DFT results

Compound & Symmetry & Method & Enthalpy of formation [eV/atom] \\
\hline
InSbCl$_{6}$ & C2/m & PBEsol & -0.94 \\
ErAuAg & I4mm & MACE-MPA-0 (machine-learned potential) & -0.65 \\
In$_{4}$BP$_{5}$ & I$\bar{4}$m2 & SCAN+rVV10 & -0.09 \\
Ca$_{8}$Hg$_{6}$AlCd & Cmmm & SevenNet-l3i5 (machine-learned potential) & -0.49 \\
MoRu$_{2}$Ni & P4/mmm & RPA@r2SCAN & 0.02 \\
B2 VRu & - & r²SCAN & -0.28 \\
TlCuTiS3 & P21/m & PET-OMAD-S (machine-learned potential) & -0.90 \\
In$_{6}$P$_{3}$NSb$_{2}$ & P3m1 & PET-MAD-S 1.6 (machine-learned potential) & -0.11 \\